First-principles data

r2SCAN+rVV10 run on Rb3CmBr6 (#14) finished: shortest Cm–Br bond length = 2.85 Å, dNN(Rb–Br) = 3.31 Å
r2SCAN+rVV10 run on PbMg2Cl6 (P-31m) finished: dNN(Mg–Cl) = 2.50 Å, dNN(Pb–Cl) = 2.89 Å
r2SCAN+U run on RaVOF4 (#43) finished: dNN(V–O) = 1.61 Å, dNN(V–F) = 1.90 Å, dNN(Ra–F) = 2.75 Å
r2SCAN+U run on Tl2NiHfO6 (#146) finished: dNN(Hf–O) = 2.05 Å, dNN(Ni–O) = 2.08 Å, dNN(Tl–O) = 2.17 Å
r2SCAN run on SrLa5Zn6 (#65) finished: dNN(La–Zn) = 3.20 Å, dNN(Sr–Zn) = 3.32 Å
r2SCAN run on Sr3Zn2Al9 (#71) finished: dNN(Zn–Al) = 2.62 Å, shortest Al–Al bond length = 2.70 Å, dNN(Sr–Zn) = 3.27 Å, dNN(Sr–Al) = 3.28 Å
r2SCAN+rVV10 run on Tl2ReI4Cl2 (#12) finished: dNN(Re–Cl) = 2.34 Å, dNN(Re–I) = 2.73 Å, dNN(Tl–Cl) = 3.18 Å
r2SCAN+rVV10 run on UO2At (#63) finished: dNN(U–O) = 2.06 Å, dNN(U–At) = 3.26 Å
r2SCAN run on FeNi3Cu4 (#12) finished: dNN(Fe–Ni) = 2.42 Å, shortest Cu–Cu bond length = 2.48 Å, shortest Ni–Ni bond length = 2.48 Å
r2SCAN run on SrCr6S8 (#148) finished: dNN(Cr–S) = 2.33 Å, dNN(Sr–S) = 2.91 Å
r2SCAN+rVV10 run on Mg2AuInSe4 (#121) finished: dNN(Mg–Se) = 2.56 Å, dNN(In–Se) = 2.59 Å, dNN(Au–Se) = 2.62 Å
r2SCAN run on K5Mo4O14F (#15) finished: dNN(Mo–O) = 1.74 Å, dNN(Mo–F) = 2.22 Å, dNN(K–O) = 2.65 Å, dNN(K–F) = 2.74 Å